DFT results

Q: What does HSE06-D3(BJ)//r²SCAN+rVV10 give for the etch step (*Si)(*SiH)2SiI + HI(g) → (*Si)(*SiH)SiI2 + *SiH2 (HI breaking the Si-Si chain bond) on (110)-oriented silicon in which every top surface atom carries one H atom (1.25 nm² surface cell) (remark: r2SCAN+rVV10 missed its lab check on barriers; no saddle was found)?
A: The E_act (adsorbed reactants → TS) is 1.93 eV.

Task: estimate the LDA on rescaled PBEsol geometries result for the (597) surface of CoSi2 (structure: fluorite (C1), reconstruction: none, vicinal to: (111), terrace termination: full Si-Co-Si layer, edge termination: lowest in PBEsol energy at mid-range μ, least coordinated atom: Si (CN 5), Si surplus over bulk and terraces: 1 per period) (remark: not checked against measurements).
Answer: surface energy γ (chemical potentials midway between the pure elements' limits) 2.03 J/m^2

Task: estimate the RPBE//r²SCAN+rVV10 result for the etch step CCl4(g) → CCl3 (on 2 Ti) + Cl (on 1 Ti), where the CCl3 is held only through its Cl, with no bond from its C to the surface (CCl4 breaking its C-Cl bond) on clean TiO2-terminated (001) surface of tetragonal SrTiO3 (1.21 nm² surface cell) (remark: not checked against measurements).
Answer: reactant adsorption energy before reaction (negative means binding) 0.33 eV, ΔE from the separated reactants to the product 1.11 eV and energy change for the same dissociation on going from isolated reactants to the most stable product identified (whose bonding need not match the equation) -1.37 eV

Q: What does GGA-PBEsol give for Cu diffusion in the fcc Rh matrix, away from grain boundaries (remark: the same calculation in r2SCAN missed its lab check)?
A: The migration barrier of the Cu_Rh–V_Rh complex is 1.76 eV.

Q: What does PBEsol ΔSCF on r²SCAN+rVV10 geometries give for a surface Cu atom (bonded to 8 Cu, and to O of the adsorbate; 0.1 Å above the adsorbate-free surface's top heavy atom; one of 4 alike) beside intact adsorbed OH on bare Cu(100) slab (surface concentration Γ = 0.99 nm⁻²)?
A: The EB(Cu 2p3/2) (EF = 0, calibrated to one experimental line) is 932.38 eV and the Cu 2p3/2 relative binding energy (substrate line set to zero) is -0.43 eV.

Task: estimate the r²SCAN+rVV10 result for the band of the antisymmetric deformation of CH3 bonded to Si (6 modes per cell) at the reacting site after the step O-H* + SiMe3(NMe2) → O-SiMe3* + HNMe2 on hydroxylated α-Al2O3(1-102) surface with 4.1 terminal and 4.1 bridging OH groups per nm² (cell area 1.2 nm²) (remark: such values missed their lab check in r2SCAN+rVV10; the product may have lower forms).
Answer: position of the band's lowest-lying mode in the harmonic approximation 1434 cm⁻¹ and highest harmonic frequency in the band 1477 cm⁻¹

Task: estimate the r²SCAN+rVV10//rev-vdW-DF2 result for Si2H6/Si-terminated NiSi2(111) with an Ni precoverage of 15.6 nm⁻² (surface cell area 1.15 nm²) (remark: the same calculation in rev-vdW-DF2 missed its lab check on clean surfaces; the surface itself rearranges; an adsorbate has partly split).
Answer: energy of adsorption (negative = exothermic) -3.39 eV

Q: What does optB88-vdW on rev-vdW-DF2 geometries give for an ordered monolayer of the thiol C18H38S (R-SH → RS* + ½ H2, R = octadecyl) on adsorbate-free Re(0001) surface (3.81 × 10¹⁴ molecules/cm², 1 per cell) (remark: not checked against measurements; noisy by about 0.05 eV)?
A: The WF of the uncoated surface is 5.26 eV.

Task: estimate the PBEsol ΔSCF on r²SCAN+rVV10 geometries result for a C atom (in C13H17O4Zr; bonded to 3 H and O) of the adsorbed product of the step O-Zr(MeCp)2(OMe)* + O3 → O-Zr(MeCp)(OMe)(MeCpO3)* (earlier: Zr(MeCp)2Me(OMe) binds at O-H and loses Me as CH4) on (101) face of alpha-cristobalite SiO2 carrying 4.9 hydroxyls per square nanometre as single silanols (surface concentration Γ = 0.61 nm⁻²) (remark: not checked against measurements; the product may have lower forms).
Answer: core-level C 1s binding-energy shift (relative to C bonded to 3 H and O in gaseous Zr(MeCp)2Me(OMe)) 0.61 eV

Task: estimate the LAK on r²SCAN geometries result for an O atom (of a hydroxyl; neighbours In at 2.12 Å (which has 6 O), In at 2.26 Å (6 O); H at 0.976 Å; 0.98 Å from the defect) at interstitial H (charge +1; as a hydroxyl; nearest metals Ga at 2.5 Å, In at 2.6 Å, In at 2.7 Å, In at 2.8 Å and In at 2.8 Å) in amorphous multicomponent oxide with In, Ga and Zn cations in a mole ratio of 3:2:1 (remark: such values missed their lab check; a learned potential made the glass).
Answer: C_Q (e²qQ/h) of ¹⁷O -6.09 MHz and quadrupolar asymmetry 0.32

Q: What does r²SCAN give for an O atom (bonded to 3 In; to 4 In without the defect; 3.63 Å from the defect) at interstitial H (charge -1; as a hydroxyl; nearest metals Ga at 2.6 Å, Ga at 2.7 Å, In at 2.7 Å, In at 2.8 Å and In at 3.2 Å) in amorphous In-Ga-Zn oxide (In:Ga:Zn = 3:1:1) (remark: not checked against measurements; a learned potential made the glass; metals trap two of the electrons, and in HSE06 such forms are almost never as stable as charge +1; without the cell's charged background, about 0.2 eV higher per unit of positive charge; with the core hole its sign may differ)?
A: The initial-state contribution to the O 1s binding energy shift from the average over O atoms in the defect-free film is -0.25 eV and the initial-state oxygen 1s core-electron binding energy minus that of the same atom without the defect is -0.67 eV.

Q: What does PBEsol ΔSCF on r²SCAN+rVV10 geometries give for a surface O atom (bonded to H and 3 Zn; donating an H bond to Br; 1.8 Å below the adsorbate-free surface's top heavy atom) beside reacted HBr (split into Br (on Zn) and H (on O)) on fluorinated wurtzite ZnO(10-10), with 11.9 F per nm² (coverage 0.75 per nm²) (remark: its lab check passed, but had no case like this; the surface is metastable, as it has a lower form; other products may be lower)?
A: The binding energy Eb of the oxygen 1s level with respect to the vacuum level of the surface without adsorbates (calibrated to one measured line) is 538.70 eV and the O 1s relative binding energy (substrate line set to zero) is 1.51 eV.

Q: What does HISS + one-dimensional multiphonon theory with HSE06 coupling give for substitutional La on the Hf site (LaHf) in ferroelectric orthorhombic HfO2 (μ_tot(q = 0) = 1 μB, μ_tot(q = -1) = 0 μB) (remark: the same atoms are lower as another defect; near or past the s-wave limit, so it only shows fast capture; such values missed their lab check badly, and real capture can be far faster)?
A: The direct NMP hole capture cross section, 300 K, charge state -1 is 3.1e-13 cm².

Q: What does HISS give for substitutional N on the Si site with added H near the Si4O5N2/Si(001) interface (7.3 Å on the silicon side of interface no. 1) (remark: one site in one model; the passivant doesn't stay bonded at the defect; not checked against measurements)?
A: The energy gain on capture of a free H atom (positive if bound) without change of the charge state 0 is 2.94 eV, the Eb vs. free H atom (EF = EV of Si, positive if bound) is 2.69 eV, the dissociation energy to release a free H atom with the Fermi level at midgap of Si (positive if bound) is 2.94 eV and the binding energy referenced to a single H atom in vacuum (n-type limit with EF at the Si CBM, positive for exothermic binding) is 2.76 eV.

Task: estimate the harmonic transition-state theory on rev-vdW-DF2 result for the reaction TiCpCl3* → TiCl3* + (Cp)* on Al-terminated Al3Ti(110) precovered with 7.1 CH3 per nm² (surface cell area 1.4 nm²) (remark: this method missed its lab check on clean surfaces' barriers; the layer has a lower arrangement that the search missed; the program warned about an electronic state; the layer rearranges into a lower form than its reference; the search may have missed a lower arrangement of the layer; the layer is metastable; only an estimate, as no saddle converged; may be too fast, as any rise to the separated fragments isn't counted).
Answer: log10 of the reactive sticking probability at 300 °C, assuming no blocking by the layer -31.1

Q: What does harmonic transition-state theory on RPBE//rev-vdW-DF2 give for the reaction Al(dmap)Cl2* → Al(dmap)Cl* + Cl* on Al/Cu-terminated η2-CuAl(001) (axes b < c < a) (dmap: 1-dimethylamino-2-propoxide)?
A: The log₁₀ of the forward rate constant kf (s⁻¹) at 200 °C is 11.0, the log₁₀ of the forward rate constant kf (s⁻¹) at 300 °C is 11.3, the log₁₀ of the forward rate constant kf (s⁻¹) at 400 °C is 11.5, the log10 of the site-normalized backward rate constant in s⁻¹ at unit coverages, 300 °C is 7.1 and the log10 of the reactive sticking coefficient at 300 °C is -4.2.